DFT results

Formula, Symmetry, Case, Theory, Remark, CBM depth below vacuum [eV], experiment
Ge3Si, R3m, "(11-20) surface, 7.9 Å film, hydrogen-capped", HSE06@PBE, -, 3.03, -
chalcopyrite MgSnP2(110) slab, -, 4.2 Å film, revTPSS, -, 4.09, -
ordered Na2S0.5Se0.5(101) slab, No. 123, 3.8 Å film, HSE06@PBE, -, 1.59, -
α-quartz germanium(IV) oxide(0001) slab, -, 7.7 Å film, RPBE, -, 5.64, -
Ga2AlAs2Sb(010) slab, No. 44, 10.3 Å film, HSEsol, -, 4.15, -
zinc-blende mercury(II) selenide(110) slab, No. 216, 8.7 Å film, HSE06, -, 4.50, -
BaSnS2(010) slab, No. 14, 18.1 Å film, r2SCAN, -, 1.84, -
Ge5Si, Imm2, "(010) surface, 18.1 Å film, hydrogen-capped", PBE, -, 3.89, -
Te2GeO6(010) slab, No. 14, 13.8 Å film, r2SCAN, -, 4.06, -
ordered Ga0.5Al0.5As, -, "thin (11-20)-oriented layer, about 8 Å thick ({110} on the underlying cubic axes), with P for the outermost As", LDA, -, 4.48, -
ordered GaTe0.5Se0.5, -, ultrathin sheet, HSE06, doubtful, 3.48, -
karrooite (magnesium dititanate), -, "(001) surface, 10.0 Å film", PBEsol+U, -, 3.07, -
ordered Hf0.5Zr0.5O2, No. 12, "ultrathin sheet, 1 layer", rVV10, -, 3.52, -
ordered Mg0.25Cd0.75Se0.5Te0.5(11-20) slab, No. 156, 9.0 Å film, PBEsol, -, 4.02, -
yttrium monoaluminate(11-20) slab, No. 167, 5.3 Å film, r2SCAN, -, 1.95, -
AlN, F-43m, "(110) surface, 7.8 Å film", PBEsol, -, 3.12, "AlN (wurtzite, P63mc): electron affinity = 1.9 eV (298 K)"
ordered AlAs0.5Sb0.5(11-20) slab, No. 156, 6.3 Å film, PBEsol, -, 4.59, -
orthorhombic silver indium disulfide(010) slab, -, 8.2 Å film, HSE06@PBE, -, 4.35, -
Zn2SiO4, Pbam, "(010) surface, 4.7 Å film", r²SCAN+D3(BJ), -, 3.07, -
MgCdZn2Te4, Cm, "(010) surface, 8.8 Å film", LAK, -, 3.13, -
hafnium(IV) carbide(10-10) slab, No. 186, 9.8 Å film, PBE, -, 3.35, -
PbCaH4(100) slab, No. 31, 5.4 Å film, PBE, -, 2.51, -
ordered Sn0.5Ge0.5S2, -, ultrathin sheet, HSE06@PBE, -, 5.24, -
thortveitite-type indium digermanate(110) slab, No. 12, 10.6 Å film, optB88-vdW, -, 6.28, -